Crystal, Functional, Remark, Result
monoclinic MoTe2(001) on a tetragonal Ti5Si4(100) substrate, r2SCAN+rVV10, -, work of separation per unit area 1.36 J m-2; minimum distance across the interface d_min 2.70 Å; CPD 0.56 eV
tetragonal SrGa4(112) on a tetragonal Sr2ZnN2(001) substrate, r2SCAN+rVV10, this method failed a lab check: work of separation, work of separation per unit area 0.88 J m-2
Ni(001)/GaPO4(01−12) (berlinite type) interface, r2SCAN+rVV10 with HSE06 band edges, -, electron Schottky barrier 1.57 eV
P6/mmm ScB2(10-11) on P63/mmc Zr2N2S(0001), r2SCAN+rVV10, this method failed a lab check: work of separation, work of separation per unit area 2.33 J m-2